Compound, System, Method, Remark, Result
amorphous oxide of In and Ga in the atomic ratio 1:5, "Ga atom (bonded to 4 O at 1.82 to 1.90 Å) (the 3rd highest in coupling of 3 such), defect-free, quenched sample 8", LAK on r2SCAN geometries, such values missed their lab check; a learned potential made the glass, C_Q(⁷¹Ga) 12.5 MHz
the reactant complex of the gas-phase abstraction Cu(acac)2 + Cl → Cu(CH3C(O)CHC(CH2)O)(acac) + HCl, triplet; acac: acetylacetonate, PBE0-D3(BJ)//ωB97X-D3(BJ), not checked against measurements, enthalpy relative to the separated reactants at 298 K -93.9 kJ mol⁻¹